Computed values

HSE06 on r2SCAN geometries gives an In atom (with a share of the trapped electrons; neighbours O at 2.15, 2.21, 2.30 and 2.33 Å; nearest metal Zn at 2.58 Å; 1.74 Å from the defect) at an O vacancy (charge 0; the missing O was bonded to 2 In and 2 Zn; nearest metals In at 1.7 Å, Zn at 1.8 Å, In at 2.4 Å, Ga at 3.0 Å and Zn at 3.5 Å) in InGaZnO4 (amorphous) (remark: such values missed their lab check, which had only other elements; a learned potential made the glass; includes a lasting rearrangement of the glass) a quadrupole coupling C_Q of ¹¹⁵In of 203 MHz and a field-gradient asymmetry η of 0.70.